Calculated properties

| Compound | System | Method | Remark | Result |
|---|---|---|---|---|
| polar α-In2Se3-type monolayer Ga2Se3 carrying a GaSe-type InS monolayer on top | supercell of 1×1 on 1×1, strained polar layer, polarization toward the GaSe-type InS that contacts its fourfold-coordinated face | rev-vdW-DF2 | not checked against measurements; sensitive to the choice of valence shells | interlayer BE 16.03 meV Å⁻²; van der Waals gap (distance between facing atomic planes) 2.990 Å |
| bilayer of HfSSe (S-Hf-Se from the bottom) on GaSe sliding from AbbA BaC to AbbA CbA stacking | stacking notation starts at the bottom, capitals mark anions, common in-plane lattice imposed on the layers | DFT-LDA | not checked against measurements; the LDA lacks long-range dispersion | interlayer binding energy (in AbbA CbA stacking) 10.58 meV/Å² |
| a bilayer of GaSe-type Ga2SSe (S-Ga-Ga-Se from the bottom) on PtSe2 sliding from AbC AbbA to AbC BccB stacking | sites lettered from the bottom, anions in capitals, strained to a common lattice | rev-vdW-DF2 | not checked against measurements; sensitive to the choice of valence shells | interlayer binding energy (in AbC AbbA stacking) 17.13 meV/Å²; sliding barrier out of AbC AbbA stacking 22.37 meV per unit cell; ΔE_slide/A out of AbC AbbA stacking 1.884 meV Å⁻²; activation energy for interlayer sliding from AbC BccB stacking 12.69 meV per unit cell; peak interlayer shear stress (out of AbC AbbA stacking) 446 MPa |
| single H-WTe2 sheet on a polar single sheet of Ga2S3 in the α-In2Se3 structure type | 1×1 on 1×1 cells, the polar layer strained to fit, the polar layer's dipole towards H-WTe2, which lies on its fourfold side | optB86b-vdW | not checked against measurements; sensitive to the choice of valence shells | interlayer BE 22.40 meV Å⁻²; van der Waals gap (distance between facing atomic planes) 3.290 Å |
| 4-layer GaSe with AbbA CaaC BccB CbbC stacking | sites labeled bottom to top, uppercase for anions and lowercase for cations | optB86b-vdW | not checked against measurements; sensitive to the choice of valence shells | per-interface interlayer cohesive energy 18.68 meV Å⁻² |
| monolayer GaSe-type AlSe on a polar monolayer of α-In2Se3-type Ga2Se3 | 1×1 on 1×1 cells, the polar layer strained to fit, the polar layer's dipole towards GaSe-type AlSe, which lies on its fourfold side | rev-vdW-DF2 | not checked against measurements; sensitive to the choice of valence shells | interlayer BE 16.23 meV Å⁻²; van der Waals gap (distance between facing atomic planes) 3.240 Å |
| a 6-layer stack of MoS2 in AbA BcB CaC BcB AbA BcB stacking | sites lettered from the bottom, anions in capitals | rev-vdW-DF2 | not checked against measurements; this method probably binds layers somewhat too strongly | per-interface interlayer cohesive energy 22.66 meV Å⁻² |
| monolayer SnS2 on a polar monolayer of α-In2Se3-type Ga2S3 | 1×1 on 1×1 cells, the polar layer strained to fit, the polar layer's dipole towards SnS2, which lies on its fourfold side | optB86b-vdW | not checked against measurements; this method probably binds layers somewhat too strongly | interlayer BE 19.61 meV Å⁻² |
| bilayer of boron phosphide on MoSSe (Se-Mo-S from the bottom) sliding from AbA Ba to AbA Cb stacking | stacking notation starts at the bottom, capitals mark anions, common in-plane lattice imposed on the layers | rev-vdW-DF2 | not checked against measurements; sensitive to the choice of valence shells | interlayer binding energy (in AbA Cb stacking) 22.95 meV/Å²; sliding barrier (out of AbA Cb stacking) 29.16 meV per unit cell; sliding barrier per area (out of AbA Cb stacking) 3.251 meV/Å²; sliding barrier (out of AbA Ba stacking) 0.44 meV per unit cell; peak interlayer shear stress (out of AbA Cb stacking) 604 MPa |
| monolayer SnSe2 on a polar monolayer of α-In2Se3-type Al2Se3 | 1×1 on 1×1 cells, the polar layer strained to fit, the polar layer's dipole towards SnSe2, which lies on its fourfold side | optB86b-vdW | not checked against measurements; rough, as the gap is nearly or fully closed; sensitive to the choice of valence shells | interlayer BE 19.94 meV Å⁻²; van der Waals gap (distance between facing atomic planes) 3.130 Å |
| bilayer of ZrSSe (S-Zr-Se from the bottom) on ZrSSe (Se-Zr-S from the bottom) sliding from AcB CbA to AcB AcB stacking | sites labeled bottom to top, uppercase for anions and lowercase for cations | DFT-LDA | not checked against measurements; the LDA lacks long-range dispersion | interlayer binding energy (in AcB AcB stacking) 12.28 meV/Å² |
| 6-layer stack of BN in Ab Bc Ab Bc Ab Bc stacking | sites labeled bottom to top, uppercase for anions and lowercase for cations | optB86b-vdW | not checked against measurements; this method probably binds layers somewhat too strongly | per-interface interlayer cohesive energy 25.67 meV Å⁻² |
| WSe2, 5 layers, stacking sequence AbA/BcB/CaC/AcA/CbC | sites labeled bottom to top, uppercase for anions and lowercase for cations | optB86b-vdW | not checked against measurements; sensitive to the choice of valence shells | per-interface interlayer cohesive energy 24.98 meV Å⁻² |
| bilayer of PtSSe (S-Pt-Se from the bottom) on GaS sliding from AbbA BcA to AbbA CaB stacking | stacking notation starts at the bottom, capitals mark anions, common in-plane lattice imposed on the layers | r2SCAN+rVV10 | not checked against measurements | interlayer binding energy (in AbbA BcA stacking) 17.26 meV/Å²; ΔE_slide from AbbA BcA stacking 19.19 meV per unit cell; sliding barrier per area (out of AbbA BcA stacking) 1.718 meV/Å²; barrier to interlayer sliding from the AbbA CaB stacking order 16.63 meV per unit cell |
| an antiparallel bilayer of WSi2N4 on MoSi2N4 sliding from AbBcBbA BaAcAaB to AbBcBbA CbBaBbC stacking | sites lettered from the bottom, anions in capitals, strained to a common lattice | optB86b-vdW | not checked against measurements; this method probably binds layers somewhat too strongly | interlayer binding energy (in AbBcBbA BaAcAaB stacking) 29.56 meV/Å²; sliding barrier (out of AbBcBbA BaAcAaB stacking) 39.03 meV per unit cell; sliding barrier per area (out of AbBcBbA BaAcAaB stacking) 5.338 meV/Å²; sliding barrier (out of AbBcBbA CbBaBbC stacking) 0.63 meV per unit cell |
| parallel bilayer of GaSe-type AlS on PtS2 sliding from AbC AbbA to AbC BccB stacking | stacking notation starts at the bottom, capitals mark anions, common in-plane lattice imposed on the layers | optB86b-vdW | not checked against measurements; this method probably binds layers somewhat too strongly | interlayer binding energy (in AbC AbbA stacking) 20.76 meV/Å²; sliding barrier out of AbC AbbA stacking 18.00 meV per unit cell; ΔE_slide/A out of AbC AbbA stacking 1.646 meV Å⁻²; activation energy for interlayer sliding from AbC BccB stacking 12.54 meV per unit cell |
| an antiparallel bilayer of MgBr2 on SnSe2 sliding from AbC AcB to AbC BaC stacking | sites lettered from the bottom, anions in capitals, strained to a common lattice | rev-vdW-DF2 | not checked against measurements; sensitive to the choice of valence shells | work of separation of the AbC AcB stacked bilayer 13.94 meV Å⁻²; sliding energy barrier from AbC AcB stacking 12.97 meV per unit cell; sliding barrier per area out of AbC AcB stacking 1.018 meV Å⁻²; sliding energy barrier from AbC BaC stacking 11.66 meV per unit cell; maximum restoring shear stress for interlayer sliding away from AbC AcB stacking 225 MPa |
| 5-layer stack of H-MoTe2 in AbA BcB CaC AbA CaC stacking | sites labeled bottom to top, uppercase for anions and lowercase for cations | rev-vdW-DF2 | not checked against measurements; sensitive to the choice of valence shells | per-interface interlayer cohesive energy 22.84 meV Å⁻² |
| a 3-layer stack of WSi2N4 in AbBcBbA BcCaCcB AbBcBbA stacking | sites lettered from the bottom, anions in capitals | optB86b-vdW | not checked against measurements; this method probably binds layers somewhat too strongly | per-interface interlayer cohesive energy 27.48 meV Å⁻² |
| bilayer of GaSe-type GaInS2 (S-Ga-In-S from the bottom) on HfSe2 sliding from AbC AbbA to AbC BccB stacking | stacking notation starts at the bottom, capitals mark anions, common in-plane lattice imposed on the layers | r2SCAN+rVV10 | not checked against measurements | interlayer binding energy (in AbC AbbA stacking) 16.38 meV/Å²; sliding barrier out of AbC AbbA stacking 22.53 meV per unit cell; ΔE_slide/A out of AbC AbbA stacking 1.872 meV Å⁻²; activation energy for interlayer sliding from AbC BccB stacking 8.59 meV per unit cell |
| parallel bilayer of Bi2Te3 sliding from AbCaB CaBcA to AbCaB AbCaB stacking | sites labeled bottom to top, uppercase for anions and lowercase for cations | rev-vdW-DF2 | not checked against measurements; sensitive to the choice of valence shells | interlayer binding energy (in AbCaB CaBcA stacking) 21.64 meV/Å²; sliding barrier (out of AbCaB CaBcA stacking) 64.58 meV per unit cell; sliding barrier per area (out of AbCaB CaBcA stacking) 3.890 meV/Å²; sliding barrier (out of AbCaB AbCaB stacking) 14.41 meV per unit cell; peak interlayer shear stress (out of AbCaB CaBcA stacking) 712 MPa |
| vertical heterostructure of one MoS2 monolayer on one polar α-In2Se3-type Ga2S3 monolayer | 2×2 on √3×√3 R30°, polar layer lattice-matched by strain and polarized toward MoS2, contact on its tetrahedral side | optB86b-vdW | not checked against measurements; this method probably binds layers somewhat too strongly | interlayer BE 18.30 meV Å⁻² |
| bilayer of GaSe-type GaInS2 (S-In-Ga-S from the bottom) on SnS2 sliding from AbC AccA to AbC BaaB stacking | stacking notation starts at the bottom, capitals mark anions, common in-plane lattice imposed on the layers | r2SCAN+rVV10 | not checked against measurements | interlayer binding energy (in AbC AccA stacking) 15.41 meV/Å²; sliding barrier per unit cell out of AbC AccA stacking 17.70 meV per unit cell; activation energy for interlayer sliding per unit area from AbC AccA stacking 1.507 meV Å⁻²; energy barrier to sliding out of AbC BaaB stacking 11.39 meV per unit cell |
| a bilayer of GaSe-type Ga2SSe (S-Ga-Ga-Se from the bottom) on GaS sliding from AbbA BaaB to AbbA CbbC stacking | sites lettered from the bottom, anions in capitals, strained to a common lattice | r2SCAN+rVV10 | not checked against measurements | interlayer binding energy (in AbbA BaaB stacking) 15.20 meV/Å²; interlayer sliding barrier for sliding away from AbbA BaaB stacking 15.02 meV per unit cell; sliding barrier per area (out of AbbA BaaB stacking) 1.325 meV/Å²; interlayer sliding barrier from the AbbA CbbC stacking 12.54 meV per unit cell |